| crystal | experiment | functional | static ε_r |
|---|---|---|---|
| sillenite Bi12GeO20 | static permittivity 38.7 (single crystal, 300 K, clamped (constant strain)) | revPBE | 60.3 |